formula; case; theory; remark; result
amorphous HfO2 with an OH density of 6.7 nm⁻² and an adsorbed O-Ru(dmpd)* left by O-H* + Ru(dmpd)2 with loss of Hdmpd; reaction Ru(dmpd)* + H2 → RuH(dmpd)* + H* (with that H on an atom that held the fragment), 1.19 nm² cell, gas at 10 Pa; transition-state theory on HSE06-D3(BJ)//r2SCAN+rVV10; "not checked against measurements; one patch of a glass that a learned potential made; the precursor's own reaction is doubtful; the product can fall back, so it assumes a further step that takes 1 s; the product is barely a minimum"; "log10 of the site-normalised net rate (s⁻¹) at 150 °C, parallel reactions not considered -17.1; log10 of the site-normalised net rate (s⁻¹) at 250 °C, parallel reactions not considered -15.9; log10 of the site-normalised net rate (s⁻¹) at 350 °C, parallel reactions not considered -15.1; log10 of the site-normalised net rate (s⁻¹) at 450 °C, parallel reactions not considered -14.5"
bare TiN(100) surface; "reaction Ru(tmm)(CO)3 → Ru(tmm)(CO)2* + CO* (Ru(tmm)(CO)3 = tricarbonyl(trimethylenemethane)ruthenium) at a full inhibitor layer of diethyl sulfide (bound by Et2S → C2H5S* + C2H5*; 2.2 per nm²), 1.78 nm² cell, gas at 10 Pa"; transition-state theory on r2SCAN+rVV10; "not checked against measurements; a higher saddle may lie on the way; an unconfirmed saddle; other bonds change too; the product can fall back, so it assumes a further step that takes 1 s; with estimated vibrations"; "log10 of the site-normalised net rate (s⁻¹) at 150 °C, parallel reactions not considered -16.9; log10 of the site-normalised net rate (s⁻¹) at 250 °C, parallel reactions not considered -14.3; log10 of the site-normalised net rate (s⁻¹) at 350 °C, parallel reactions not considered -13.8"